First-principles data

With DFT-LDA, we obtain for rhombohedral Ba2AsCl (space group No. 166) a Voigt–Reuss–Hill shear modulus of 18.40 GPa, an E_Hill of 46.51 GPa, an elastic tensor component C11 of 65.08 GPa, an elastic tensor component C12 of 21.41 GPa and an elastic tensor component C13 of 24.59 GPa.
With optB86b-vdW, we obtain for tetragonal IrTi2B2 (space group No. 127) an average volume per atom of 11.1 Å³ per atom.
With DFT (r2SCAN), we obtain for rhombohedral Ni2Mo3V3 (space group No. 155) (remark: doubtful) an average volume per atom of 13.4 Å³ per atom.
With DFT (PBEsol), we obtain for trigonal W2InScO8 (space group No. 164) (pressurized to 8 GPa) an average volume per atom of 15.4 Å³ per atom.
With DFT (r2SCAN), we obtain for hexagonal Ag3Ru3MoTa (space group No. 187) a density of states within about 0.2 eV of the Fermi energy of 0.785 states/eV per atom.
Calculations on tetragonal Al2Pt2VTa (space group No. 115) with DFT (r2SCAN) yield a minimum optical phonon frequency ω_min at the Γ point (imaginary modes negative) of 116.9 1/cm.
Calculations on NiAlPSe (space group R3m) with DFT (r2SCAN) (remark: without LO-TO splitting) yield a top zone-centre optical mode of 452 1/cm.
With PBEsol+D3, we obtain for Au2SnBi2 (space group P21/m) a density of states within about 0.4 eV of the Fermi energy of 0.418 states/eV per atom.
Calculations on monoclinic InPd2F8 (space group No. 12) (uniaxial strain ∥ [010]: +1%, transverse dimensions constant) with DFT (r2SCAN) yield a ⟨dNN⟩ of 1.973 Å, a distance from indium to the closest atom in its first coordination shell of 2.065 Å and a largest In–ligand distance in the first coordination shell of 2.094 Å.
Calculations on tetragonal Cu2NiIr (space group No. 99) with DFT (PBEsol) yield a K0 of 222 GPa.
Calculations on trigonal NaRbTeI6 (space group No. 149) with DFT (PBEsol) yield an average volume per atom of 46.8 Å³ per atom.
With LAK, we obtain for tetragonal CdRbAs (space group No. 129) a calculated bandgap of 0.71 eV.